First-principles data

With DFT-PBE, we obtain for CsCl-type caesium iodide a theoretical density of 4.25 g/cm³, a decomposition energy ΔE<sub>d</sub> (compound minus competing phases) of 32 meV atom⁻¹ and an energy of cohesion of 2.55 eV atom⁻¹. Experimentally, CsI (Pm-3m) has a density of 4.51 g/cm³ (298 K, unactivated) and a cohesive energy of 534 kJ/mol (heats of formation).
With DFT (r2SCAN), we obtain for NiF<sub>3</sub> (nickel(III) fluoride) [#148] a theoretical density of 4.52 g/cm³, a decomposition energy ΔE<sub>d</sub> (compound minus competing phases) of -108 meV atom⁻¹ and an energy of cohesion of 3.77 eV atom⁻¹.
Calculations on RbTe [Pbam] with r²SCAN+rVV10 yield a theoretical density of 4.58 g/cm³, a decomposition energy ΔE<sub>d</sub> (compound minus competing phases) of -26 meV atom⁻¹ and an energy of cohesion of 2.70 eV atom⁻¹.
Calculations on LiNi2O4 [Imma] with r²SCAN+U yield a theoretical density of 4.86 g/cm³, a decomposition energy ΔE<sub>d</sub> (compound minus competing phases) of 121 meV atom⁻¹ and a DOS at the Fermi level of 0.30 per eV per atom.